Calculated properties

compound	space group	system	theory	remark	result	experiment
GaAl3Sr4Si4H4	No. 156	-	DFT-r2SCAN	-	mean electron mass 0.26 electron masses	-
SnGe2SeTe2	P3m1	-	DFT-PBE	doubtful	hole mass (harmonic mean over directions) 0.196 m_e	-
Ta2ScLaO8	No. 82	-	DFT-r2SCAN	-	lattice constant a 5.223 Å; lattice constant c 11.00 Å; density 7.452 g/cm³; mean distance to the nearest neighbour 1.962 Å; mean distance from Ta to its 4 nearest neighbours 1.884 Å	-
Al2GaAs3	No. 119	-	DFT-PBEsol	-	lattice constant a 4.015 Å; lattice constant c 17.01 Å; density 4.220 g/cm³; mean distance to the nearest neighbour 2.457 Å; mean distance from Ga to its 4 nearest neighbours 2.457 Å	-
c-boron monophosphide	-	(110) face, 6.4 Å film	SCAN	-	electron affinity 5.11 eV	-
alpha-aluminium trifluoride	-	V_Al[0] defect, 32-atom cell, Al-rich	PBEsol+D3(BJ)	doubtful: it includes the strain energy of another functional's geometry	defect formation energy 17.59 eV	-
Ga2SbBi	R3m	Te substituting for Bi, 14.3% Te	DFT-PBE	-	density of states within about 0.4 eV of the Fermi level 0.131 states/eV per atom	-
HgCdS2	No. 31	(100) face, 8.3 Å film	DFT-PBEsol	-	electron affinity 4.53 eV	-
Al2Ga3InP6	No. 156	-	DFT-PBE	-	energy of formation -0.43 eV per atom	-
BiNb6Sb	No. 200	V_Nb[0] defect, 32-atom cell	DFT-PBEsol	-	density of states within about 0.4 eV of the Fermi level 0.702 states/eV per atom	-
AlInO3	No. 161	-	SevenNet-l3i5 (machine-learned potential)	-	elastic constant C44 83.17 GPa	-
Ga4In2SeS5	-	nanosheet	r2SCAN+D3(BJ)-ATM	doubtful	ionization potential 6.27 eV	-
sodium iron arsenide	-	thin (100)-oriented layer, about 8 Å thick (on the ordered crystal's own axes)	revPBE	-	density of states within about 0.2 eV of the Fermi level 0.484 states/eV per atom; spin polarisation near the Fermi level -30.97 %; largest spin moment on one atom 1.998 μB	-
CsCl-type caesium bromide	-	(110) face, 12.0 Å film	HSE06@PBE	-	calculated smallest direct gap 5.057 eV	bulk CsBr (Pm-3m): band gap = 7.3 eV
4H-SnS2	P63mc	sheet, 4 layers	r2SCAN+D3(BJ)	-	electron affinity 5.36 eV	SnS2 (P-3m1): electron affinity = 4.16 eV (single crystal, 300 K, slight surface contamination, possible band bending, XPS and IPES)
WTaSi4	No. 65	(010) face, 12.0 Å film	DFT-PBEsol	-	density of states within about 0.2 eV of the Fermi level 0.439 states/eV per atom	-
AgMg2	-	thin (001)-oriented layer, about 10 Å thick	DFT-r2SCAN	-	density of states within about 0.2 eV of the Fermi level 0.296 states/eV per atom	-
NiCu3	-	thin (111)-oriented layer, about 8 Å thick, with Ag for the outermost Cu	DFT-PBEsol	-	mean distance to the nearest neighbour 2.463 Å; height between the outermost atoms 6.756 Å; distance from a replaced site to the nearest atom of the rest of the film 2.538 Å	-
Ni3Pt2PdGe2Si	No. 6	-	DFT-r2SCAN	-	density of states within about 0.4 eV of the Fermi level 0.255 states/eV per atom	-
kyanite (Al2SiO5)	-	Mg_Al defect (site 2 of 4), 1 in 8	DFT-PBE	-	lattice constant a 5.688 Å; lattice constant b 7.243 Å; lattice constant c 7.988 Å; mean distance from the doped site to its 6 nearest neighbours 2.050 Å; change in volume per atom 1.933 %	-
CrV3O8	No. 65	Sc_V defect (site 2 of 2), 1 in 6	DFT-r2SCAN	doubtful: it includes the strain energy of another functional's geometry	substitution energy -1.97 eV	-
NiCoTiSi6	No. 8	Cu_Ni defect, 1 in 4	SevenNet-l3i5 (machine-learned potential)	-	substitution energy 1.83 eV	-
Mn2NiAuSb2	R3m	-	DFT-PBEsol	-	net moment 1.48 μB per atom	-
BaAgNiP2	I-4m2	-	DFT (LDA)	-	elastic constant C33 58.30 GPa; elastic constant C44 53.38 GPa	-
ZnPS3	No. 12	Bi_S defect (site 1 of 2), 1 in 18	rev-vdW-DF2	doubtful	net spin moment of the cell 0.330 μB; largest spin moment on one atom 0.078 μB	-
MoW3O12	No. 99	substitutional vanadium on the tungsten site (site 3 of 3), 1 in 6	DFT-PBEsol	doubtful: the moment doesn't fit the electron count, so bands are partly filled on this k-mesh	net spin moment of the cell 0.555 μB; largest spin moment on one atom 0.059 μB	-
InSc3YN5	No. 44	(010) face, 6.9 Å film	DFT-PBEsol	-	mean distance to the nearest neighbour 2.227 Å; distance between the film's outermost nuclei 4.708 Å; shortest distance between two atoms 2.144 Å	-
In3AsSb2	No. 156	-	DFT-PBEsol	doubtful	density of states within about 0.2 eV of the Fermi level 0.040 states/eV per atom	-
zinc-blende AlP	F-43m	-	PW91	-	mean electron mass 0.33 electron masses	-
CoNiSi4	P4/mmm	(101) surface, 12.3 Å film	DFT-PBE	doubtful: it includes the strain energy of another functional's geometry	surface energy 1.34 J/m²	-
NbTaY2O8	No. 5	V_O[0] defect (site 1 of 4), 24-atom cell	HSE03	-	calculated widest gap near the Fermi level 2.978 eV; calculated gap between filled and empty levels 1.693 eV	-
hexagonal gallium monotelluride	-	nanosheet, 1 layer	rev-vdW-DF2	-	mean distance to the nearest neighbour 2.570 Å; height between the outermost atoms 5.013 Å; lattice constant a 4.098 Å	-